Simulation summary

Within optB88-vdW//PBE0-D3(BJ), the gas-phase reaction CH3N(CH3)CH2CHNCH3 → CH3N(CH3)CH2CHN + CH3 (remark: not checked against measurements) is found to have a ΔH_rxn at 298 K of 292.2 kJ mol⁻¹.

Within ωB97M(2)//PBE0-D3(BJ), the gas-phase reaction Zr(OtBu)4 + H2O → Zr(OH)(OtBu)3 + tBuOH (remark: not checked against measurements) is found to have a heat of reaction at 298 K (ΔH, negative if exothermic) of 18.5 kJ mol⁻¹.

Within optB88-vdW//PBE0-D3(BJ), the gas-phase reaction Hf(CH3O)(MeCp)2(CH3) → Hf(cyclo[C(CH2)CHCHCHCH])(MeCp)(CH3) + CH3OH (remark: not checked against measurements) is found to have a ΔH_rxn at 298 K of 235.8 kJ mol⁻¹.

the gas-phase ligand exchange Ru(C2H5)Cp(CO)2 + AlH3 → RuH(C2H5)(CO)2 + AlH2Cp was studied in ωB97M-V//ωB97X-D3(BJ) (ωB97X-V for some structures) (remark: not checked against measurements), where its heat of reaction ΔH at 298 K equals 101.5 kJ mol⁻¹, its ΔG_rxn (100 °C, 1 bar) equals 84.1 kJ mol⁻¹, its ΔG_rxn (200 °C, 1 bar) equals 79.2 kJ mol⁻¹, its ΔG_rxn (300 °C, 1 bar) equals 74.3 kJ mol⁻¹ and its ΔG_rxn (400 °C, 1 bar) equals 69.3 kJ mol⁻¹.

the gas-phase reaction Si(NHEt)(OMe)3 → SiH(OMe)3 + HN=CHMe was studied in ωB97M-V//PBE0-D3(BJ) (remark: not checked against measurements), where its heat of reaction at 298 K (ΔH, negative if exothermic) equals 164.4 kJ mol⁻¹, its free energy change ΔG for the reaction at 298 K, 1 bar equals 111 kJ mol⁻¹, its free energy change ΔG for the reaction at 500 K, 1 bar equals 73 kJ mol⁻¹ and its free energy change ΔG for the reaction at 700 K, 1 bar equals 36 kJ mol⁻¹.

the gas-phase reaction AsH2(NHtBu) → AsH2(NH2) + Me2C=CH2 was studied in r2SCAN-D4//PBE0-D3(BJ) (remark: not checked against measurements), where its heat of reaction at 298 K (ΔH, negative if exothermic) equals 66.8 kJ mol⁻¹.

Within PBE0-D3(BJ), the gas-phase reaction Al(CH3CH(CH2)CH3)2(CH3) → Al(CH3CH(CH2)CH3)2 + CH3 (remark: not checked against measurements) is found to have a ΔH_rxn at 298 K of 331.8 kJ mol⁻¹ and a ΔrS(298 K, 1 bar) of 145 J/(mol K).

the gas-phase reaction Si(NMe2)3(OMe) → SiH(NMe2)3 + HCHO was studied in PBE0-D3(BJ) (remark: not checked against measurements), where its heat of reaction at 298 K (ΔH, negative if exothermic) equals 209.5 kJ mol⁻¹ and its entropy change of the reaction at 298 K and 1 bar equals 158 J/(mol K).

the gas-phase reaction Al(CH3)3 + Si(OCH3)(OSiH3)3 → Al(CH3O)(CH3)2 + Si(CH3)(OSiH3)3 (second reactant: a molecular model of a methoxy group; surface modeled: silica) was studied in PBE0-D3(BJ)//ωB97X-D3(BJ) (remark: not checked against measurements), where its heat of reaction ΔH at 298 K equals -36.3 kJ mol⁻¹.

the gas-phase reaction HfCpCl3 + Si(CH3)(OSiH3)3 → Hf(CH3)CpCl2 + SiCl(OSiH3)3 (second reactant: a molecular model of a methyl; surface modeled: a low-k organosilicate) was studied in r2SCAN-D4//ωB97X-D3(BJ) (remark: not checked against measurements), where its heat of reaction ΔH at 298 K equals 101.9 kJ mol⁻¹.

Within ωB97M(2)//PBE0-D3(BJ), the gas-phase reaction La(NEtMe)3 + NH3 → La(NH2)(NEtMe)2 + HNEtMe (remark: not checked against measurements) is found to have a heat of reaction at 298 K (ΔH, negative if exothermic) of -0.3 kJ mol⁻¹.

the gas-phase reaction MoO2Cl2 + HF → MoO2FCl + HCl was studied in ωB97M(2)//PBE0-D3(BJ) (remark: not checked against measurements), where its heat of reaction at 298 K (ΔH, negative if exothermic) equals 6.2 kJ mol⁻¹.

the gas-phase reaction Si(NHEt)(OMe)3 → Si(NH2)(OMe)3 + C2H4 was studied in ωB97M(2)//PBE0-D3(BJ) (remark: not checked against measurements), where its heat of reaction at 298 K (ΔH, negative if exothermic) equals 68.8 kJ mol⁻¹.

the gas-phase reaction SbH2(tBu) → SbH + isobutane was studied in PBE0-D3(BJ) (remark: not checked against measurements), where its heat of reaction at 298 K (ΔH, negative if exothermic) equals 65.7 kJ mol⁻¹ and its entropy change of the reaction at 298 K and 1 bar equals 138 J/(mol K).

the gas-phase reaction Lu(NEtMe)3 → Lu(NHMe)(NEtMe)2 + C2H4 was studied in CCSD(T)//PBE0-D3(BJ) (remark: not checked against measurements), where its heat of reaction at 298 K (ΔH, negative if exothermic) equals 81.6 kJ mol⁻¹.

Within rev-vdW-DF2//PBE0-D3(BJ), the gas-phase reaction CH2ICHO → CH2CHO + I is found to have a ΔH_rxn at 298 K of 196.9 kJ mol⁻¹.

Within ωB97M(2)//PBE0-D3(BJ), the gas-phase reaction SiEt4 → SiHEt3 + C2H4 (remark: not checked against measurements) is found to have a heat of reaction at 298 K (ΔH, negative if exothermic) of 130.1 kJ mol⁻¹.

gas-phase ligand exchange between IrF₆ and Si₂H₆ to form IrHF₅ and SiH₃SiH₂F was studied in r2SCAN-D4//ωB97X-D3(BJ) (remark: not checked against measurements; strong spin-orbit coupling is left out), where its heat of reaction ΔH at 298 K equals -109.6 kJ mol⁻¹.

Within ωB97M-V//ωB97X-D3(BJ), the gas-phase oxidative addition Rh(acac)(cod) + Si2H6 → Rh(SiH3)2(acac)(cod) (acac: acetylacetonate, cod: 1,5-cyclooctadiene) (remark: this method missed its lab check on transition metals' reaction enthalpies) is found to have a heat of reaction ΔH at 298 K of -43.2 kJ mol⁻¹, a ΔG_rxn (100 °C, 1 bar) of 20.6 kJ mol⁻¹, a ΔG_rxn (200 °C, 1 bar) of 38.0 kJ mol⁻¹, a ΔG_rxn (300 °C, 1 bar) of 55.3 kJ mol⁻¹ and a ΔG_rxn (400 °C, 1 bar) of 72.5 kJ mol⁻¹.

the gas-phase reaction CH3CH2I → C2H4 + HI was studied in CCSD(T)//PBE0-D3(BJ) (remark: not checked against measurements), where its ΔH_rxn at 298 K equals 88.7 kJ mol⁻¹.

the gas-phase reaction WBr5 + H2 → WHBr4 + HBr was studied in r2SCAN-D4//PBE0-D3(BJ) (remark: not checked against measurements; spin-orbit coupling is treated only roughly), where its heat of reaction at 298 K (ΔH, negative if exothermic) equals 82.1 kJ mol⁻¹.

the gas-phase reaction SiHMe3 + NH3 → SiMe3(NH2) + H2 was studied in CCSD(T)//PBE0-D3(BJ), where its heat of reaction at 298 K (ΔH, negative if exothermic) equals -46.0 kJ mol⁻¹.

Within PBE0-D3(BJ), the gas-phase reaction Hf(NMe2)4 + H2S → Hf(NMe2)3(SH) + HNMe2 (remark: not checked against measurements) is found to have a heat of reaction at 298 K (ΔH, negative if exothermic) of -45.2 kJ mol⁻¹ and an entropy change of the reaction at 298 K and 1 bar of 19 J/(mol K).

Within ωB97M-V//PBE0-D3(BJ), the gas-phase reaction SiF3N(CH3)2 → SiF3N(CH2)(CH3) + H (remark: not checked against measurements) is found to have a ΔH_rxn at 298 K of 391.0 kJ mol⁻¹.

Within optB88-vdW//PBE0-D3(BJ), the gas-phase reaction CH3N(CH3)CH2CH2NCH2 → CH3N(CH3)CHCH2 + CH2NH (remark: not checked against measurements) is found to have a ΔH_rxn at 298 K of 48.6 kJ mol⁻¹.

the gas-phase ligand exchange TiCl4 + BH3 → TiHCl3 + BH2Cl was studied in r2SCAN-D4//ωB97X-D3(BJ) (remark: not checked against measurements), where its heat of reaction ΔH at 298 K equals 83.5 kJ mol⁻¹.

Within r2SCAN-D4//PBE0-D3(BJ), the gas-phase reaction Sb(OEt)3 + H2O → Sb(OH)(OEt)2 + EtOH (remark: not checked against measurements) is found to have a heat of reaction at 298 K (ΔH, negative if exothermic) of 0.6 kJ mol⁻¹.

Within ωB97M-V//ωB97X-D3(BJ), the gas-phase abstraction pathway from MoCl₅ + SiCl₃ to MoCl₄ + SiCl₄ (remark: this method missed its lab check on transition metals' reaction enthalpies) is found to have a heat of reaction ΔH at 298 K of -305.4 kJ mol⁻¹, a ΔG_rxn (100 °C, 1 bar) of -296.0 kJ mol⁻¹, a ΔG_rxn (200 °C, 1 bar) of -293.2 kJ mol⁻¹, a ΔG_rxn (300 °C, 1 bar) of -290.2 kJ mol⁻¹ and a ΔG_rxn (400 °C, 1 bar) of -287.2 kJ mol⁻¹.

Within PBE0-D3(BJ), the gas-phase reaction Ta(NtBu)H(NMe2)2 → Ta(NtBu)(NMe2) + HNMe2 (remark: not checked against measurements) is found to have a heat of reaction at 298 K (ΔH, negative if exothermic) of 337.4 kJ mol⁻¹ and an entropy change of the reaction at 298 K and 1 bar of 169 J/(mol K).

the gas-phase reaction ZrEt4 → ZrHEt3 + C2H4 was studied in CCSD(T)//PBE0-D3(BJ) (remark: not checked against measurements), where its heat of reaction at 298 K (ΔH, negative if exothermic) equals 113.7 kJ mol⁻¹.

the gas-phase reaction Al(iPr-amd)I2 → Al(CH3)I2 + CH3CH(CH3)NCNCH(CH3)CH3 (iPr-amd: N,N'-diisopropylacetamidinate) was studied in r2SCAN-D4//PBE0-D3(BJ) (remark: not checked against measurements), where its ΔH_rxn at 298 K equals 275.1 kJ mol⁻¹.

Within PBE0-D3(BJ), the gas-phase reaction SiH2(CH3)2 → SiHCH3 + CH4 (remark: not checked against measurements) is found to have a ΔH_rxn at 298 K of 232.1 kJ mol⁻¹ and a ΔrS(298 K, 1 bar) of 150 J/(mol K).